First-principles data

We ran DFT (PBEsol) on the neutral silver vacancy (V_Ag) (site 2 of 2) in Ag4Al3 in #146 (28-atom supercell, Ag-rich conditions) and found that its formation energy is 0.77 eV.
When the (11-20) surface of Pb3SnS3Se in R3m (6.3 Å film) is calculated with DFT-LDA (remark: doubtful: the cell's symmetry or starting geometry may have kept it from a lower structure), the electron affinity is 4.13 eV.